DFT results

| Crystal | System | Method | Remark | Result |
|---|---|---|---|---|
| CCHCHCH(C)O adsorbed on Ru(10-11) | - | rev-vdW-DF2 | this method missed its lab check | ΔE_form with CH4, H2O and H2 gases as the energy reference 4.59 eV |
| interstitial F in non-crystalline Ga-Zn oxide of metal ratio Ga:Zn = 1:5 | site occupied as fluoride at defect charge -1, F shared by two Zn cations 1.98 and 2.08 Å away, electron chemical potential at the CBM, ½F2 reference state | HISS | a learned potential made the glass; not checked against measurements; one site in one model | formation energy of the defect in the -1 charge state -3.85 eV |
| SiCl3 bound to the silicon-terminated (10-11) face of hexagonal-phase MoSi2 | - | rev-vdW-DF2 | this method missed its lab check | ΔE_form with HCl, SiH4 and H2 gases as the energy reference -3.07 eV |
| N on O's site in amorphous In-Ga-Zn oxide (In:Ga:Zn = 3:1:1) | at an O site originally bonded to In at 2.06 Å, In at 2.06 Å, In at 2.17 Å, Fermi level at the conduction band minimum, against ½N2 and ½O2 | HSE06 (relaxed in HSE06) | a learned potential made the glass; not checked against measurements, and a related check on crystals missed; one site in one model | formation energy of the defect in the +1 charge state 4.86 eV; formation energy of the defect in the 0 charge state 4.26 eV; formation energy of the defect in the -1 charge state 3.77 eV |
| PH adsorbed on Si-terminated MnP-type RhSi(011) (axes b < a < c) | - | r2SCAN+rVV10//rev-vdW-DF2 | the same calculation in rev-vdW-DF2 missed its lab check | energy of formation from PH3(g) and H2(g) -1.01 eV |
| C2H5 adsorbed on Ni/Si-terminated NiSi(111) | - | optB88-vdW//rev-vdW-DF2 | the same calculation in rev-vdW-DF2 missed its lab check | energy of formation from CH4(g) and H2(g) 0.12 eV |
| star-C4 adsorbed on Rh(211) | star-C4: three bare carbon atoms around a fourth | rev-vdW-DF2 | this method missed its lab check | energy of formation from CH4(g) and H2(g) 6.51 eV |
| a-HfO2/a-In3GaZn2O8 interface with a nearby oxygen vacancy | distance to interface 1 = 0.1 Å, in a-HfO2, neighbors 2 × Hf, 1 × Zn, E_F − E_VBM(a-In3GaZn2O8) = 0, μ from the O2 molecule | hybrid DFT (HSE06) | one site in one model; not checked against measurements | formation energy, charge state 0 4.98 eV |
| atomic Al adsorbed on Al/Rh-terminated RhAl(110) | - | RPBE//rev-vdW-DF2 | the same calculation in rev-vdW-DF2 missed its lab check | formation energy relative to Al(s) -0.36 eV |
| self-trapped-hole peroxide state (q = +2) in low-density amorphous InGaZnO4 (ρ = 4.75 g/cm³) | within a few angstroms of one oxygen site at the valence band top, originally bonded to zinc at 1.92 and 1.94 Å and indium at 2.12 Å, Fermi level at the conduction band bottom, relative to the film without the defect | DD-PBE0 | a learned potential made the glass; not checked against measurements, and a related check on crystals missed; one site in one model; includes a lasting rearrangement of the glass | formation energy of the defect in the +2 charge state 4.75 eV |
| adsorbed CH2C(C)O on Mo(111) | - | r2SCAN+rVV10//rev-vdW-DF2 | the same calculation in rev-vdW-DF2 missed its lab check | ΔE_form with CH4, H2O and H2 gases as the energy reference 2.05 eV |
| CH2OH adsorbed on Sc/Si-terminated ScSi(010) (axes c < a < b) | - | rev-vdW-DF2 | this method missed its lab check | ΔE_form with CH4, H2O and H2 gases as the energy reference 0.58 eV |